Simulation summary

MACE-MPA-0 (machine-learned potential) run on orthorhombic Al₂Ni₃ [#43] finished: lowest ω_opt(Γ) (< 0 if imaginary) = 88.86 cm⁻¹
GGA-PBEsol run on hexagonal GaAu₂Y₃Mg₃ [#189] finished: lowest ω_opt(Γ) (< 0 if imaginary) = 77.43 cm⁻¹
MEAM (force field) run on tetragonal Al₃Fe₂ [#139] finished: lowest ω_opt(Γ) (< 0 if imaginary) = 106.8 cm⁻¹
PET-OMat-S (machine-learned potential) run on Rh8Pd [I4/mmm] finished: lowest ω_opt(Γ) (< 0 if imaginary) = 132.1 cm⁻¹
rVV10 run on Sc4C2F3 [P-3m1] finished: lowest ω_opt(Γ) (< 0 if imaginary) = 52.93 cm⁻¹
PET-MAD-S 1.6 (machine-learned potential) run on rhombohedral SrGeF [#166] finished: lowest ω_opt(Γ) (< 0 if imaginary) = 89.65 cm⁻¹
vdW-DF-C09 run on rhombohedral BiAsSe₃ [#160] finished: lowest ω_opt(Γ) (< 0 if imaginary) = 53.34 cm⁻¹
GGA-PBEsol run on tetragonal Al₂MoW [#99] finished: lowest ω_opt(Γ) (< 0 if imaginary) = 176.7 cm⁻¹
GGA-PBEsol run on monoclinic Sn₂Ni₃CuSb [#8] finished: lowest ω_opt(Γ) (< 0 if imaginary) = 83.36 cm⁻¹
SevenNet-0 (machine-learned potential) run on RbGeSbBr6 [P312] finished: lowest ω_opt(Γ) (< 0 if imaginary) = -77.99 cm⁻¹
SevenNet-l3i5 (machine-learned potential) run on orthorhombic Sc₃GeTe₂ [#70] finished: lowest ω_opt(Γ) (< 0 if imaginary) = 47.01 cm⁻¹
GGA-PBEsol run on orthorhombic Pd₃W [#59] finished: lowest ω_opt(Γ) (< 0 if imaginary) = 106.7 cm⁻¹
MACE-MPA-0 (machine-learned potential) run on monoclinic Ba₄TeI₄ [#12] finished: lowest ω_opt(Γ) (< 0 if imaginary) = 24.18 cm⁻¹
PET-MAD-S 1.6 (machine-learned potential) run on tetragonal ZnCuMg₄ [#97] finished: lowest ω_opt(Γ) (< 0 if imaginary) = 129.8 cm⁻¹
GGA-PBEsol run on monoclinic Pd₅Se₄ [#14] finished: lowest ω_opt(Γ) (< 0 if imaginary) = 49.66 cm⁻¹
PET-OMAD-S (machine-learned potential) run on rhombohedral Hf₂CSe [#160] finished: lowest ω_opt(Γ) (< 0 if imaginary) = 129.3 cm⁻¹
GGA-PBEsol run on orthorhombic AuCaSr₂ [#62] finished: lowest ω_opt(Γ) (< 0 if imaginary) = 25.07 cm⁻¹
PET-OMat-S (machine-learned potential) run on Zn5S2Te3 [I-4m2] finished: lowest ω_opt(Γ) (< 0 if imaginary) = 43.83 cm⁻¹
GGA-PBEsol run on rhombohedral Sn₂Pb₂SeTe₃ [#166] finished: lowest ω_opt(Γ) (< 0 if imaginary) = 34.73 cm⁻¹
rVV10 run on monoclinic Sn₂GeS₂Se₄ [#12] finished: lowest ω_opt(Γ) (< 0 if imaginary) = 40.94 cm⁻¹
GGA-PBEsol run on Cd2Hg3S3Se2 [Imm2] finished: lowest ω_opt(Γ) (< 0 if imaginary) = 22.02 cm⁻¹
GGA-PBEsol run on tetragonal K₂SCl₄Br₂ [#87] finished: lowest ω_opt(Γ) (< 0 if imaginary) = 24.55 cm⁻¹, average high-frequency dielectric constant = 4.279, n∞ (orientational average) = 2.069, birefringence (ne − no) = 0.174
GGA-PBEsol run on CrFe2Pd8 [C2/m] (remark: not the ground state) finished: lowest ω_opt(Γ) (< 0 if imaginary) = 84.29 cm⁻¹
SevenNet-0 (machine-learned potential) run on monoclinic Zn₂Hg₂S₃Se [#8] finished: lowest ω_opt(Γ) (< 0 if imaginary) = 28.23 cm⁻¹